Simulation summary

compound; space group; case; theory; remark; result
polar orthorhombic (Pca21) ZrO2 with Nd on 6.25% of the cation sites and compensating vacancies on 1.56% of the O sites; -; (111) film at +2% biaxial strain, one quasi-random Zr30Nd2O63 cell, single domain, axis 1 the long one and 3 along the polarization as counted from fluorite; r2SCAN+rVV10; not checked against measurements; "piezoelectric coefficient e33 -1.83 C m⁻²; piezoelectric coefficient e31 -2.69 C m⁻²; piezoelectric coefficient e32 -2.50 C m⁻²; piezoelectric coefficient e15 -0.38 C m⁻²; piezoelectric coefficient e24 0.73 C m⁻²"
gaseous WCp(CO)2(NO); -; name: dicarbonyl(cyclopentadienyl)(nitrosyl)tungsten; binary-encounter-Bethe (BEB) theory on G0W0 levels//ωB97X-D3(BJ); not checked against measurements; "Maxwellian electron-impact ionization rate coefficient at Te = 2 eV 1.3e-15 m³/s; Maxwellian electron-impact ionization rate coefficient at Te = 3 eV 7.8e-15 m³/s; Maxwellian electron-impact ionization rate coefficient at Te = 5 eV 4.1e-14 m³/s; Maxwellian electron-impact ionization rate coefficient at Te = 10 eV 1.9e-13 m³/s"
boron phosphide stacked AbA Ba on WSSe whose Se, W and S planes run from the bottom up; -; stacking listed bottom to top, anions in uppercase, layers strained to a common in-plane lattice constant; rev-vdW-DF2; "not checked against measurements; sensitive to the choice of valence shells"; d_int (distance between the layers' facing atomic planes) 3.447 angstrom
adsorbate-free Pt(111) surface; -; ordered monolayer of the carboxylic acid C7H6O2 (R-COOH → RCOO* + ½ H2, R = phenyl), surface density 5 molecules per nm², 2 in each cell; rev-vdW-DF2; "this kind of calculation missed its lab check; such changes were mostly too negative"; work function change upon coating -2.34 eV
otherwise clean Si(001)-(2×1) with rebonded SB step edges; -; reaction Br* + H* → HBr(g) (recombinative desorption) at the two atoms of the upper terrace's last dimer (Si-Br and Ge-H), periodic surface cell, 4.73 nm²; HSE06-D3(BJ)//r2SCAN+rVV10; "not checked against measurements; a structure isn't fully relaxed; other bonds change too; the steps were kept buckled, though a level form with spins is lower in some methods"; "E_rxn to fully separated products 2.48 eV; E_des (product) 0.11 eV"
ScF3(100) at its fivefold site; -; ligand transfer F* + SiCl3(CH3) → Cl* + SiFCl2(CH3), which hands Cl to a top Sc atom (originally bonded to 5 F), 1.62 nm² cell; transition-state theory on ωB97M-V//r2SCAN+rVV10; "r2SCAN+rVV10 missed its lab check on barriers; the barrier may be largely the molecule's release from another site"; "log10 of the reaction rate per free site (s⁻¹) from the gas at 1 Torr and 350 °C 4.0; log10 k (k in s⁻¹) at 150 °C, starting from the adsorbed state 8.8; log10 k (k in s⁻¹) at 250 °C, starting from the adsorbed state 9.4; log10 k (k in s⁻¹) at 350 °C, starting from the adsorbed state 9.8"
CH3CH2I(ads) → CH3CHI(ads) + H(ads) on Ru(0001) at a CH3 precoverage of 5.9 nm⁻²; -; cell cross-section 1.02 nm^2; RPBE//rev-vdW-DF2; the barrier may be too high, as the path starts above the reactants' lowest state; activation energy (Ea) relative to the adsorbed reactant state 1.49 eV
α-cristobalite SiO2(101) with 4.9 single silanols per nm²; -; reaction O-H* + B(OiPr)3 → O-B(OiPr)2* + iPrOH (first ligand exchange), 1.63 nm² cell; RPBE//r2SCAN+rVV10; r2SCAN+rVV10 missed its lab check on barriers; "activation energy Ea measured from the adsorbed state 1.32 eV; energy of the transition state with respect to the infinitely separated reactants 1.72 eV; transition-state energy relative to the adsorbed products 1.67 eV; effective activation barrier E_eff (maximum height of any state above any preceding state, desorption included) 1.72 eV"
adsorbed Mo(PF3)6 splitting into adsorbed Mo(PF3)5 and PF3 on tetragonal MoSi2(110) with Mo/Si termination; -; -; harmonic transition-state theory on r2SCAN+rVV10//rev-vdW-DF2; "the same calculation in rev-vdW-DF2 missed its lab check on barriers; only an estimate, as no saddle converged"; "log10 of the forward rate coefficient in s⁻¹ at 200 °C -1.4; log10 of the forward rate coefficient in s⁻¹ at 300 °C 1.1; log10 of the forward rate coefficient in s⁻¹ at 400 °C 2.9; base-10 logarithm of the per-site reverse rate constant in s⁻¹ at 300 °C and unit coverages -11.6; log10 of the reaction probability per gas-surface collision at 300 °C -10.2"
RuCl4 adsorbed on Al-terminated RuAl(100) precovered with 2.8 CH3CH(CH2)CH3 per nm²; -; 1.07 nm² cell; rev-vdW-DF2; "this method missed its lab check on clean surfaces; the layer rearranges into a higher form than its reference, and a lower one may exist"; "E_ads (negative if bound) -5.65 eV; change in adsorption energy relative to the clean surface (positive = weaker binding) 1.18 eV"
chlorine substituting for oxygen in amorphous InGaZnO4 with a low density of 5.24 g/cm³; -; in place of an O atom that had two Ga neighbors at 1.82 and 1.89 Å and one Zn neighbor at 2.03 Å; HISS; "a learned potential made the glass; not checked against measurements; one site in one model"; Fermi level, counted upwards from the conduction band minimum, at which the ion takes two electrons and parts into a neutral O vacancy and a distant ion (charge +1) 0.65 eV
a CuInP2S6-type monolayer of CuScP2Se6; -; relaxed from a polar start, dipole pointing up; r²SCAN; "not checked against measurements; another form is lower than the polar one"; "Ev vs. top-surface vacuum level -5.769 eV; E_CBM w.r.t. the vacuum above the top surface -3.976 eV"
(100) surface of HfF4; -; reaction Hf* + DME(g) → Hf(DME)* (DME = 1,2-dimethoxyethane) at a top Hf atom (originally bonded to 6 F), 1.52 nm^2 surface supercell; RPBE//r2SCAN+rVV10; not checked against measurements; reaction energy for uptake of the ligand 0.48 eV
bixbyite In2O3; Ia-3; C on O's site next to Mo on In's site, charge +3, on the In site with 6 O at 2.18 Å, atom: Mo with 1 C at 1.82 Å and 5 O at 2.02 to 2.13 Å, part of the defect; HSE06 ΔSCF on r2SCAN geometries; such values missed their lab check, which had only other elements; Mo 3d XPS chemical shift vs. Mo on the In site (q = +3) -2.73 eV
alpha-Ga2O3; R-3c; Be on Ga's site; DD-RSH-CAM; "a charge may not be stable; this method missed its lab check on levels"; "zero-phonon line for electron capture in charge state 0 3.72 eV; lattice relaxation energy for electron capture by the 0 charge state 1.45 eV; mean phonon energy ħω for electron capture at q = 0 54 meV; S (Huang–Rhys, lower bound) for e⁻ capture at q = 0 26.7; classical activation energy for non-radiative electron capture by a centre of charge 0 0.88 eV; emission peak energy for radiative electron capture in charge state 0 2.26 eV"
transition state for gas-phase ligand exchange between Co(CH2CHCH2)(CO)3 and AlI3 to give CoI(CO)3 and Al(CH2CHCH2)I2; -; singlet pathway, elementary step 1 of 2; ωB97X-D3(BJ); -; "aluminum–carbon distance for the bond that the reaction forms 2.17 angstrom; Mayer bond order (MBO) of the Al–C bond created during the reaction 0.59"